Simulation summary

Ca₄O₃(OH)₂ [#164] by r²SCAN+rVV10 => E_above_hull 11 meV per atom, cohesion energy 5.24 eV/atom, theoretical density 3.02 g/cc
KBiHg2Br8 [P-1] by r²SCAN+rVV10 => E_above_hull 49 meV per atom, cohesion energy 2.24 eV/atom, theoretical density 5.27 g/cc, formation energy E_f calculated with spin–orbit coupling (SOC) -0.806 eV/atom